First-principles data

DFT-PBEsol gives rhombohedral NaAgCl2 (space group R-3m) a configurational energy (P3m1 ordering taken as zero) of 2.460 meV per atom.